| crystal | symmetry | system | theory | remark | result |
|---|---|---|---|---|---|
| an extra La atom in amorphous silicon oxycarbide with 9% C and no H | - | Fermi level at mid-gap | HSE06 on r2SCAN geometries | not checked against measurements; the glass is a bond-switching model | most stable charge state 1 e |
| an extra Li atom in amorphous LaAlO3 | - | Fermi level at mid-gap | PBEsol on r2SCAN geometries | not checked against measurements; a learned potential made the glass | most stable charge state 1 e |
| Zn atom dissolved interstitially in amorphous CaMgSi2O6 | - | electron chemical potential at midgap | HSE06 on r2SCAN geometries | not checked against measurements; a learned potential made the glass | most stable charge state 2 e |
| Ni_i in a-SiN:H ([H] = 20 at.%) | - | electron chemical potential at midgap | r2SCAN+rVV10 on r2SCAN geometries | not checked against measurements; the glass is a bond-switching model | most stable charge state 0.00 e |
| SiC | P63mc | B on C's site at the C core of the Frank partial of vacancy type, 4H polytype, Burgers vector 1/4[0001], line along ⟨11-20⟩, fault plane (0001), lowest core structure found, one defect per 12.3 Å of line | HSE06 on r2SCAN geometries | not checked against measurements | most stable charge state (at the core, Fermi level at mid-gap) 0.00 e; most stable charge state (in the bulk, Fermi level at mid-gap) -1 e; transition level above the bulk valence band (+1/0, at the core) 1.26 eV; transition level above the bulk valence band (0/-1, at the core) 1.78 eV; transition level above the bulk valence band (+1/0, in the bulk) 0.01 eV; transition level above the bulk valence band (0/-1, in the bulk) 0.59 eV |
| Pb atom dissolved interstitially in amorphous InGaZnO4 | - | electron chemical potential at midgap | PBEsol on r2SCAN geometries | not checked against measurements; a learned potential made the glass | most stable charge state 2 e |
| an extra Rb atom in fluorosilicate glass (SiOF) with 7% F | - | Fermi level at mid-gap | HSE06 on r2SCAN geometries | not checked against measurements; the glass is a bond-switching model | most stable charge state 1 e |
| additional Mg atom in carbon-doped oxide (SiCOH) with one methyl per Si atom | - | electron chemical potential at midgap | PBEsol on r2SCAN geometries | not checked against measurements; the glass is a bond-switching model | most stable charge state 2 e |
| Si | Fd-3m | interstitial Cu at the 90° Shockley partial, Burgers vector 1/6⟨112⟩, line along ⟨110⟩, glide plane (111), core structure: glide set, with the single-period reconstruction, one defect per 15.4 Å of line | HSE06 on r2SCAN geometries | not checked against measurements | most stable charge state (at the core, Fermi level at mid-gap) 1 e; most stable charge state (in the bulk, Fermi level at mid-gap) 1 e; transition level above the bulk valence band (+1/0, at the core) 0.68 eV; transition level above the bulk valence band (0/-1, at the core) 0.92 eV; transition level above the bulk valence band (+1/0, in the bulk) 1.05 eV |
| an extra Al atom in amorphous Ta2O5 | - | Fermi level at mid-gap | DD-PBE0 on r2SCAN geometries | not checked against measurements; a learned potential made the glass | most stable charge state 3 e |
| interstitial Bi atom in amorphous hydrogenated silicon carbonitride, a-SiCN:H, containing 39 at.% H | - | electron chemical potential at midgap | DD-PBE0 on r2SCAN geometries | not checked against measurements; the glass is a bond-switching model | most stable charge state 0.00 e |
| In atom dissolved interstitially in amorphous Si4O5N2 | - | electron chemical potential at midgap | r2SCAN+rVV10 on r2SCAN geometries | not checked against measurements; a learned potential made the glass | most stable charge state 1 e |
| one extra K atom in 7% F fluorosilicate glass (SiOF) | - | electron chemical potential at midgap | HSE06 on r2SCAN geometries | not checked against measurements; the glass is a bond-switching model | most stable charge state 1 e |
| an extra Ga atom in hydrogenated amorphous silicon carbonitride (SiCN:H) with 21% H | - | Fermi level at mid-gap | DD-PBE0 on r2SCAN geometries | not checked against measurements; the glass is a bond-switching model; no lower charge was tried; the guest binds to a flaw of the glass in some cells | most stable charge state 1 e |
| an extra Ir atom in amorphous Al2O3 | - | Fermi level at mid-gap | DD-PBE0 on r2SCAN geometries | not checked against measurements; a learned potential made the glass | most stable charge state 1 e |
| Sr atom dissolved interstitially in amorphous Si3N4 | - | electron chemical potential at midgap | HSE06 on r2SCAN geometries | not checked against measurements; a learned potential made the glass; no lower charge was tried; the guest binds to a flaw of the glass in some cells | most stable charge state 0.00 e |
| an extra La atom in amorphous SiO2 | - | Fermi level at mid-gap | PBEsol on r2SCAN geometries | not checked against measurements; a learned potential made the glass | most stable charge state 1 e |
| Zn atom dissolved interstitially in amorphous MgAl2O4 | - | electron chemical potential at midgap | PBEsol on r2SCAN geometries | not checked against measurements; a learned potential made the glass | most stable charge state 2 e |
| Ge | Fd-3m | Ga on Ge's site at the Lomer edge dislocation, Burgers vector 1/2⟨110⟩, line along ⟨110⟩, glide plane (001), core structure: 5/7 ring, one defect per 16.1 Å of line | HSE06 on r2SCAN geometries | not checked against measurements; an electronic state is unsure; the crystal between the cell's cores is strongly sheared | most stable charge state (at the core, Fermi level 12% of the way up the gap) -1 e; most stable charge state (in the bulk, Fermi level 12% of the way up the gap) -1 e |
| Cu atom dissolved interstitially in amorphous Al3O3N | - | electron chemical potential at midgap | r2SCAN+rVV10 on r2SCAN geometries | not checked against measurements; a learned potential made the glass | most stable charge state 1 e |
| interstitial Mo in a-C:H (36 at.% H) | - | electron chemical potential at midgap | r2SCAN+rVV10 on r2SCAN geometries | not checked against measurements; the glass is a bond-switching model; no lower charge was tried; an electronic state is unsure | most stable charge state 0.00 e |
| Zn atom dissolved interstitially in amorphous TiO2 | - | electron chemical potential at midgap | HSE06 on r2SCAN geometries | not checked against measurements; a learned potential made the glass | most stable charge state 2 e |
| added lithium atom in amorphous silicon oxycarbide with 9% C and no H | - | electron chemical potential at midgap | HSE06 on r2SCAN geometries | not checked against measurements; the glass is a bond-switching model | most stable charge state 1 e |
| Li atom dissolved interstitially in amorphous In2O3 | - | electron chemical potential at midgap | DD-PBE0 on r2SCAN geometries | not checked against measurements; a learned potential made the glass | most stable charge state 1 e |